DFT results

HSEsol run on D8m pentatungsten trisilicide finished: electronic DOS in a window of about ±0.4 eV centered on the Fermi energy = 0.426 states/eV per atom
r2SCAN run on Na2YScTe4 (#10) finished: heat of formation = -1.50 eV/atom
N12-SX run on TaNbSe (#99) finished: electronic DOS in a window of about ±0.2 eV centered on the Fermi energy = 0.453 states/eV per atom
optPBE-vdW run on Mn2Co3In (#65) finished: electronic DOS in a window of about ±0.2 eV centered on the Fermi energy = 0.622 states/eV per atom, spin polarisation in the vicinity of the Fermi level = 60.90 %, largest on-site spin moment = 2.763 Bohr magnetons
MACE-MPA-0 (machine-learned potential) run on Zr2MnIr2RhAl2 (#115) finished: volume = 15.8 A^3/atom
HISS run on CoCuIn (#107) finished: bulk modulus B0 = 136 GPa
PET-OMat-S (machine-learned potential) run on Be2HgZn2Se5 (#160), +1.5% strain applied along the [11-20] axis finished: volume = 22.5 A^3/atom
LDA run on CdMgSeTe (#160) finished: calculated smallest valence-to-conduction band gap at the same k-point = 1.015 eV
MACE-MPA-0 (machine-learned potential) run on Cd2Zn3STe4 (R3m) finished: c44 = 13.50 GPa, VRH Poisson's ratio = 0.341, speed of sound (longitudinal, polycrystalline) = 3.397 km s⁻¹, S-wave velocity of the polycrystalline material = 1.667 km s⁻¹, elastic Debye temperature θD = 178.2 K
PBEsol run on calcium hexafluorotitanate (#148) finished: a-axis lattice constant = 5.767 Å, lattice parameter c = 14.27 Å, ρ_calc = 2.447 g/cc, nearest-neighbor distance averaged over all atoms = 1.920 Å
HSE06 run on RaAs2O6 (#162) finished: volume = 14.0 A^3/atom
PBEsol+DMFT run on tetragonal TaRu, -0.5% biaxial strain parallel to (100) finished: long-time d-shell moment in the paramagnet (maximum over sites) = 0.125 Bohr magnetons, largest unscreened (instantaneous) d-shell local moment = 1.500 Bohr magnetons, quasiparticle mass enhancement = 1.076